DFT results

- strontium lanthanum copper nitride (SrLaCuN2) (#141): r2SCAN E_f -0.96 eV per atom
- zirconium tungsten sulfide (ZrWS5) (#11): r²SCAN+rVV10 E_f -1.09 eV per atom
- beta-BiFeO3 (Pnma): HSE06 E_f -1.39 eV per atom
- Zr2SiN4 (#194): r2SCAN E_f -1.50 eV per atom
- Zn3ScN3 (R-3): r2SCAN E_f -0.54 eV per atom
- FeBSe3 (C2/m): r²SCAN+rVV10 E_f -0.16 eV per atom
- Ni3GeS5 (P3m1): r²SCAN+rVV10 E_f -0.45 eV per atom
- bismuth titanium nitride (BiTi3N3) (#129), no spin: r2SCAN E_f -1.50 eV per atom
- molybdenum mononitride (MoN) (#215): r2SCAN E_f -0.34 eV per atom; vs measured: MoN (phase not stated): formation enthalpy -70 kJ/mol
- ThVO4 (I41/amd): r²SCANh E_f -3.44 eV per atom
- PbZn(OH)6 (#148): r²SCAN+rVV10 E_f -1.16 eV per atom
- SnVO3F (#14): r²SCAN+rVV10 E_f -2.46 eV per atom
- scandium manganese silicide (Sc2Mn3Si) (#5): r2SCAN E_f -0.36 eV per atom
- MgCr2C (P63/mmc): r2SCAN E_f 0.10 eV per atom
- yttrium manganese phosphide (Y2Mn3P4) (#62): r²SCAN+rVV10 E_f -1.10 eV per atom
- PtSi2O6 (#5): r2SCAN E_f -2.13 eV per atom
- silver gold oxide (AgAu2O4) (#65): r2SCAN E_f -0.11 eV per atom
- strontium zinc oxide (SrZn3O4) (#31): r2SCAN E_f -1.94 eV per atom
- Si2Se3 (#148): r²SCAN+rVV10 E_f -0.44 eV per atom
- intermetallic LaVAl2 (#63): r2SCAN E_f -0.26 eV per atom
- Pt4Ge (I4/mmm): r2SCAN E_f -0.26 eV per atom
- KMnFe4O8 (P21/c): r²SCAN+U E_f -1.73 eV per atom
- LaF3 (Pmmn): r2SCAN E_f -4.41 eV per atom; vs measured: LaF3 (P-3c1): formation enthalpy -405 kcal/mol (298 K)
- barium molybdenum oxide (BaMo2O6) (#83): r2SCAN E_f -2.48 eV per atom